First-principles data

crystal & space group & case & theory & remark & energy of formation [eV] \\
\hline
Cd₄Mg₃S₄Se₃ & P1, no. 1 & neutral Se-site vacancy (next to 3 Cd and 1 Mg), 28-atom cell, from the pure elements & LDA & doubtful: it includes the strain energy of another functional's geometry & 3.36 \\
GaFeZr₄ & P4/mcc, no. 124 & neutral Zr-site vacancy, 24-atom cell, from the pure elements & HSE06 & doubtful: it includes the strain energy of another functional's geometry & 2.88 \\